{"formula": "tetragonal Sr2ZrVO6", "sg": "P4/mmm", "case": "+3% isotropic strain within the (001) plane", "xc": "DFT-PBE", "net magnetization [μ_B/atom]": 0.10}